compound; case; method; remark; relative difference in ideal tensile strength (segregated minus clean boundary) [%]
substitutional Mg at the Σ5(310)[001] symmetric tilt grain boundary in fcc Cu; one Mg atom per 0.20 nm² of boundary, pulled along its normal at 0 K with the lateral lattice held, 40-site bicrystal 3.6 Å across at its narrowest with boundaries 12 Å apart; RPBE; "not checked against measurements; too small to tell from the scatter between runs"; -2.8